First-principles data

dimerized Si(100) (2×1) with a single H chemisorbed on every dimer atom, one impact of a neutral 5 eV H atom, normal incidence, aimed 0.1 Å from the highest Si atom, on a line passing 0.58 Å from an H 1.4 Å above the top and 0.10 Å from an Si at the top, slab at 0 K, depths below the host's highest atom, negative above it
functional: r2SCAN molecular dynamics
remark: the total energy wasn't well conserved; one trajectory, not a mean
increase in potential energy at t = 11.9 fs: 2.38 eV
increase in potential energy at t = 14.9 fs: 0.92 eV
increase in potential energy at t = 22 fs: 2.82 eV
increase in potential energy at t = 29.4 fs: 2.41 eV
increase in potential energy at t = 36.9 fs: 3.11 eV
increase in potential energy at t = 44.8 fs: 2.35 eV

rearranged form of amorphous HfO2 with F, then modified (added HF: 3.3 per nm²), recoil ejection of OH from the surface, single trajectory, recoil energy 8.114 eV, whole OH group kicked along the outward surface normal, 3 O–Hf bonds to the surface, group's O atom 3.07 Å below the topmost atom, 1.19 nm² cell, 0 K
functional: r2SCAN molecular dynamics
remark: a learned potential made the glass
increase in potential energy at t = 77.11 fs: 6.86 eV
increase in potential energy at t = 98.53 fs: 7.04 eV

Cl/SiO2(101) (α-cristobalite, Cl coverage 4.9 nm⁻²), one impact of a neutral 25 eV Ar atom, normal incidence, aimed 0.1 Å from the highest Si atom, on a line passing 0.79 Å from an Cl 1.9 Å above the top and 0.10 Å from an Si at the top, slab at 0 K, depths below the host's highest atom, negative above it
functional: r2SCAN molecular dynamics
remark: one trajectory, not a mean
increase in potential energy at t = 40.1 fs: 2.52 eV
increase in potential energy at t = 51 fs: 5.04 eV
increase in potential energy at t = 74.7 fs: 11.51 eV
increase in potential energy at t = 131 fs: 14.78 eV
increase in potential energy at t = 242 fs: 11.95 eV
increase in potential energy at t = 315.5 fs: 11.40 eV